According to LDA (VWN), AgAl (P-6m2, no. 187) has a DOS within ~0.4 eV of E_F of 0.282 states/eV per atom. According to PBEsol, a tin-for-indium substitution (SnIn) (site 3 of 3) in In5Ga2P7 (Cm, no. 8) (1 in 10) has a calculated largest energy gap near the Fermi level of 0.545 eV and a calculated energy of the lowest unoccupied state relative to the highest occupied state of 0.000 eV. At the PBEsol level, a (110)-oriented chalcopyrite BeSnAs2 surface (4.0 Å film) shows an ionization energy of 5.12 eV. According to PET-OMAD-S+D3(BJ) (machine-learned potential), ordered Ga0.5Al0.5N (Pmn2_1, no. 31) has a volume of 10.7 Å³ per atom. According to PET-OMAD-S (machine-learned potential), ordered Si0.5Ge0.4Sn0.1 (Imm2, no. 44) has a G_H of 39.00 GPa, a VRH Young's modulus of 99.07 GPa, a ν_VRH of 0.270 and a calculated Vickers hardness (empirical relation) of 5.888 GPa. At the SCAN level, neutral oxygen at an interstitial site (O_i) in ordered In0.25Al0.75N (P3m1, no. 156) (32-atom cell, from the pure elements) (remark: doubtful: it includes the strain energy of another functional's geometry) shows an energy of formation of 0.42 eV. According to r²SCAN, a (001)-oriented ullmannite-type NiSbSe surface (9.0 Å film) has a DOS within ~0.2 eV of E_F of 0.433 states/eV per atom. According to PBEsol, ordered HgS0.8Te0.2 (I-4m2, no. 119) has a length of lattice vector a of 4.261 angstrom and a c-axis length of 29.96 angstrom. According to HSE06, a sulfur-for-iodine substitution (SI) (8-fold site) in Li4PbSe2I2 (P4/mmm, no. 123) (25% S) has a calculated largest energy gap near the Fermi level of 1.076 eV, a calculated energy of the lowest unoccupied state relative to the highest occupied state of 0.000 eV, a M_tot per cell of 1 Bohr magnetons and a highest spin magnetic moment among all atomic sites of 0.134 Bohr magnetons. According to r²SCAN, a (110)-oriented rutile-type IrO2 surface (16.0 Å film) has a surface formation energy of 1.79 J/m². According to LDA, InAlNSb (P3m1) (remark: doubtful) has a ⟨v_F⟩ of 3.936 10⁵ m/s. According to PBE, ordered Ta0.5Nb0.5N (P-6m2, no. 187) has a G_H of 228.6 GPa, a VRH Young's modulus of 556.1 GPa, a single-crystal elastic constant C11 of 603.6 GPa, a single-crystal elastic constant C12 of 200.8 GPa, a single-crystal elastic constant C13 of 138.2 GPa and a single-crystal elastic constant C33 of 786.9 GPa.